Computed values

Within HSEsol, Rb2CuAuI6 (C2/m) is found to have a mean atomic volume of 39.5 Å³ per atom.

Within r²SCAN, Lu3AgAu2In3 (P-62m) is found to have a mean atomic volume of 21.8 Å³ per atom.

La8Mn3Fe4O24 (R-3) was studied in r2SCAN+U, where its mean atomic volume equals 12.2 Å³ per atom.

Within r²SCAN, RbCuHf2Te5 (Cmcm) is found to have a mean atomic volume of 33.2 Å³ per atom.